Computed values

When a cadmium dopant on an aluminum site (Cd_Al) in alpha-aluminum oxide (space group R-3c, #167) (defect charge -1, conc. 1E20 cm-3, w/o free-carrier scattering, directional avg.) is calculated with PBEsol (partly with r2SCAN force constants) + T-matrix and Boltzmann transport (remark: the same calculation in r2SCAN missed its lab check on dopants that give free carriers; the defect's scattering is probably a little low; may not be converged in the phonon mesh), the κ_lat at 300 K with the defect modeled as a pure force-constant perturbation is 31.1 W/m·K.
We ran transition-state theory on rev-vdW-DF2//r2SCAN+rVV10 on the reaction Mo(NMe2)4 → C8H23MoN4* + H* (by C-H scission; Mo(NMe2)4 = tetrakis(dimethylamido)molybdenum) on bare Mo(110) (1.12 nm² cell, gas at 10 Pa) (remark: this method missed its lab check on sticking probabilities; other bonds change too; with estimated vibrations) and found that its log10 of the reverse rate constant in s⁻¹ at 250 °C is -3.3 and its log10 of the reaction probability at 250 °C is 0.0.
When an isolated neutral N–Lu atom pair (lowest electronic state found, unrestricted calculation) is calculated with scalar-relativistic r2SCAN, the ⟨S²⟩ value at R = 0.2 Å is 1.00, the ⟨S²⟩ value at R = 0.25 Å is 1.00, the ⟨S²⟩ value at R = 0.3 Å is 1.00, the ⟨S²⟩ value at R = 0.35 Å is 1.00, the ⟨S²⟩ value at R = 0.4 Å is 1.00 and the ⟨S²⟩ value at R = 0.45 Å is 1.00.
When AlB2-type hafnium diboride (space group P6/mmm, #191) is calculated with RPBE + Boltzmann transport with electron-phonon scattering (remark: the same calculation in r2SCAN missed its lab check on Hall coefficients for a constant mean free path), the ordinary low-field Hall coefficient R_H for B ∥ a at 295 K (negative for electrons) is -21.1 ×10⁻¹⁰ m³/C, the ordinary weak-field Hall coefficient at 295 K with the field along the c axis (negative for electron-like carriers) is -11.8 ×10⁻¹⁰ m³/C, the orientation-averaged normal Hall coefficient at 295 K (low field, negative for n-type conduction) is -18.0 ×10⁻¹⁰ m³/C and the phonon-limited μ_H at 295 K (from directional averages) is 350 cm² V⁻¹ s⁻¹.
When a titanium–oxygen defect pair (Ti_In–O_i) in bixbyite indium(III) oxide (defect charge 0, S = 1/2, In position (6 × O, d_avg = 2.19 Å), ~C1 point symmetry) is calculated with DD-PBE0 on HSE06 geometries (remark: this charge is never the stable one), the total indium spin population is -0.01 electrons, the total oxygen spin population is 1.05 electrons and the total titanium spin population is -0.04 electrons.
We ran hybrid DFT (HSE06) on the interstitial H2 molecule in InGaZnO4 (amorphous, low density, 4.75 g/cm³) (sites beside voids, averaged) (remark: a learned potential made the glass; not checked against measurements) and found that its lowest elementary-step barrier from H2 to a metal-bound hydrogen atom and a hydroxyl group in the 0 charge state is 0.37 eV.
When direct dissociation of CN* to adsorbed C and adsorbed N over Cu(111) is calculated with harmonic transition-state theory on r2SCAN+rVV10//rev-vdW-DF2 (remark: the same calculation in rev-vdW-DF2 missed its lab check on barriers; the surface itself rearranges), the log10 of the forward rate constant in s⁻¹ at 200 °C is -28.3, the log10 of the forward rate constant in s⁻¹ at 300 °C is -21.4 and the log10 of the forward rate constant in s⁻¹ at 400 °C is -16.5.
We ran PBE0-D3(BJ)//ωB97X-D3(BJ) on dissociative ionization of gaseous CF3CN by electron impact to give rearranged CF3C⁺, neutral N and 2 outgoing electrons (parent molecule: trifluoroacetonitrile) and found that its thermochemical threshold at 0 K is 17.54 eV.
When *HCOOH → *HCOO + *H on CH3C*-precovered Rh(111), 4.0 CH3C* nm⁻² (supercell area of 1.01 nm²) is calculated with rev-vdW-DF2 (remark: not checked against measurements), the ΔE of reaction with adsorbates at infinite separation is -0.65 eV.
When a layer of H adatoms on Si-terminated ZrSi2(021) (lattice parameters c < a < b) (supercell area of 0.92 nm²) is calculated with r2SCAN+rVV10//rev-vdW-DF2 (remark: not checked against measurements; at best metastable in rev-vdW-DF2), the ΔE_f per adsorbate at 21.8 nm^-2 vs. H2(g), mean is -0.12 eV.
We ran PBEsol ΔSCF on r2SCAN geometries on a boron dopant on a germanium site (B_Ge) in zinc-blende SiGe (an ordered alloy, charge -1, atom: Ge with 4 Si at 2.40 to 2.44 Å, 3.8 Å from the defect) (remark: such values missed their lab check; one k-point can split like atoms by about 0.3 eV) and found that its Ge 2p core-electron binding energy shift (ΔCEBE) relative to the pristine lattice is -0.28 eV.
We ran ωB97X-D3(BJ) on gaseous LaFCl2 (name: dichlorofluorolanthanum) and found that its charge on the La atom from Hirshfeld population analysis (HPA) is 1.06 e, its charge on the F atom from Hirshfeld population analysis (HPA) is -0.38 e and its Hirshfeld partial charge on each chlorine atom is -0.34 e.
When one He atom in amorphous ZrO2 (at one cell's lowest site, centred 2.38 Å from the nearest atom of the undisturbed glass, closest contact He to O 2.41 Å) is calculated with r2SCAN on r2SCAN+rVV10 geometries (remark: not checked against measurements; a learned potential made the glass), the solution energy E_sol (gas-phase reference, negative = bound) is 0.22 eV.
We ran r2SCAN+rVV10//rev-vdW-DF2 on the reaction RuO(MeCp)* → RuO* + (MeCp)* on Ru(0001) (remark: the same calculation in rev-vdW-DF2 missed its lab check; DFT didn't follow the whole path) and found that its activation energy from the adsorbed reactant is 1.22 eV.
We ran DFT (r2SCAN) on an O atom (neighbours In at 2.17 Å (which has 6 O), In at 2.18 Å (5 O), In at 2.19 Å (5 O), In at 2.24 Å (6 O)) in non-crystalline In–Ga–Zn oxide with [In]:[Ga]:[Zn] = 2:1:1 (non-defective cell, melt-quench realization 3) (remark: not checked against measurements; a learned potential made the glass) and found that its ΔE_B(O 1s, initial state) with respect to the pristine-film O average is -0.40 eV.
When a Zn atom (neighbours O at 1.87, 1.91 and 2.07 Å; nearest metal Ga at 2.79 Å; 1.74 Å from the defect) at an O vacancy (charge +1; the missing O was bonded to 1 In, 1 Ga and 1 Zn; nearest metals Zn at 1.7 Å, Ga at 1.9 Å, In at 2.7 Å, Zn at 3.3 Å and Zn at 3.3 Å) in non-crystalline In–Ga–Zn oxide with [In]:[Ga]:[Zn] = 5:1:6 is calculated with LAK on r2SCAN geometries (remark: a learned potential made the glass; it may ionize in a larger cell; this form is never the stable one in HSE06), the s contribution to the local spin moment in the PAW sphere is 0.028 electrons, the p component of the local spin magnetization in the PAW sphere is 0.043 electrons and the spin-up minus spin-down d occupation in the atom's PAW sphere is 0.015 electrons.